When NaNiSe2 [C2/c] is calculated with LAK, the density of states within about 0.2 eV of the Fermi energy is 0.594 states/eV per atom.